DFT results

Calculations on B2NP in I-42d, no. 122 (under uniaxial strain of +2% in the [100] direction) with HSE06 yield a calculated smallest direct gap of 3.156 eV.
Calculations on HfZr2S4Se2 in P-3m1 with r2SCAN yield a calculated smallest direct gap of 1.551 eV.
With HSE06, we obtain for Cd4Hg2Se4TeS in Cm, no. 8 a calculated smallest direct gap of 0.683 eV.
Calculations on MgHg4S4Se in R3m with HISS yield a calculated smallest direct gap of 1.195 eV.
With optB86b-vdW, we obtain for Ba4N2FI in R-3m (on the lattice of Ba4N2FBr) a calculated smallest direct gap of 0.896 eV.
Calculations on ScInSe2 in P63/mmc, no. 194 (+2% (0001) biaxial strain, out-of-plane dimension fixed) with LDA yield a calculated smallest direct gap of 0.812 eV.
With HSE06+D3(BJ), we obtain for InGeS3 in P-31m a calculated smallest direct gap of 2.311 eV.
With r2SCAN+rVV10, we obtain for Cd2SnO4 in Pbam a calculated smallest direct gap of 1.147 eV.
With HSE06, we obtain for LiHg2AlSe4 in I-4, no. 82 ((110) in-plane biaxial strain of +1%) a calculated smallest direct gap of 1.752 eV.
With TM, we obtain for HgGaCl in P3m1, no. 156 a calculated smallest direct gap of 1.607 eV.
With PBEsol, we obtain for LiZnBO3 in P-1 a calculated smallest direct gap of 3.872 eV.
Calculations on ZnLuNO in Pmma, no. 51 with r2SCAN+D4 yield a calculated smallest direct gap of 1.469 eV.
Calculations on MgSiO3 in Ibam (+3.38% shear strain between [001] and [010]) with evGW0@r2SCAN yield a calculated smallest direct gap of 7.965 eV. Measurements on unstrained MgSiO3 (enstatite, Pbca) find a band gap of 8.8 eV (300 K, normal-incidence specular reflectance).
With HSE06, we obtain for Ba3CaTe4 in Cmmm, no. 65 ((001) in-plane biaxial strain of -1%) a calculated smallest direct gap of 2.235 eV.
With HSE06, we obtain for InGaAl2Sb2As2 in Cm, no. 8 a calculated smallest direct gap of 0.905 eV.
With PBEsol, we obtain for KGaTe2 in I4/mcm, no. 140 a calculated smallest direct gap of 0.789 eV.
Calculations on Sr3Ca3SnS8 in R-3m with HSE06 yield a calculated smallest direct gap of 2.106 eV.
With r2SCAN, we obtain for Ga3BN2P2 in P-4m2, no. 115 (keeping the Al3BN2P2 lattice) a calculated smallest direct gap of 0.671 eV.
Calculations on HfNH in F-43m with HSE06 yield a calculated smallest direct gap of 3.306 eV.
With r2SCAN+D3(BJ), we obtain for YAlSe3 in R3m, no. 160 a calculated smallest direct gap of 2.348 eV.
With evGW@r2SCAN, we obtain for Ba3Bi4O9 in R32, no. 155 a calculated smallest direct gap of 2.618 eV.
Calculations on Na2GeMoN4 in I-4 with PBEsol yield a calculated smallest direct gap of 1.954 eV.
With HSE06, we obtain for Au2S in Pn-3m a calculated smallest direct gap of 3.009 eV.
Calculations on ZnCd2Te3 in P3m1, no. 156 with MN15-L yield a calculated smallest direct gap of 1.153 eV.